Q: What does DFT-r2SCAN give for hexagonal ZnAl₁₂ in P6₃/m?
A: The bulk modulus is 91 GPa.